{"formula": "TmPdZn", "sg": "P-62m, #189", "xc": "DFT-r2SCAN", "wavelength (dip in reflectance) [nm]": 510, "reflectance (dip in reflectance) [%]": 45}